## Mg6ZnIn2 intermetallic (P-62m, no. 189), Al incorporated on the Mg sublattice (12-fold site), site fraction 1/18
r2SCAN+SOC results
electronic DOS in a window of about ±0.4 eV centered on the Fermi energy: 0.344 states/eV per atom

## RhAl6Ge2 (rhodium aluminum germanide) (P31m, no. 157), neutral Al vacancy (11-fold site), simulation box of 54 atoms
HISS results
electronic DOS in a window of about ±0.4 eV centered on the Fermi energy: 0.175 states/eV per atom

## Bi2 Ge3 Te6 (P1, no. 1), Al incorporated on the Ge sublattice (site 3 of 3), site fraction 1/9
HSE results
electronic DOS in a window of about ±0.4 eV centered on the Fermi energy: 0.156 states/eV per atom

## Fe4Pt4Ni5 intermetallic (P-1, no. 2), Ga incorporated on the Ni sublattice (next to 4 Fe and 8 Ni), site fraction 1/10
vdW-DF2 results
electronic DOS in a window of about ±0.4 eV centered on the Fermi energy: 1.018 states/eV per atom
spin polarization near the Fermi level: -39.42 %
net spin magnetization integrated over the cell: 28.95 Bohr magnetons
largest local spin magnetic moment μ_spin: 2.733 Bohr magnetons

## MgZr3 (Pmmn)
r2SCAN-L results
electronic DOS in a window of about ±0.4 eV centered on the Fermi energy: 1.102 states/eV per atom

## Ta3Mo2 (P4/mmm)
GGA-PBEsol results
electronic DOS in a window of about ±0.4 eV centered on the Fermi energy: 0.880 states/eV per atom

## Mg5Sn2 intermetallic (Ibam, no. 72)
BLYP results
electronic DOS in a window of about ±0.4 eV centered on the Fermi energy: 0.383 states/eV per atom

## Ba2Ru7O18 (barium ruthenium oxide) (P-1, no. 2), Ge incorporated on the O sublattice (site 3 of 9), site fraction 1/18
HSE12s results
remark: doubtful: the average over energy may be far from the value at the Fermi level itself, and can even change the other way
electronic DOS in a window of about ±0.4 eV centered on the Fermi energy: 0.218 states/eV per atom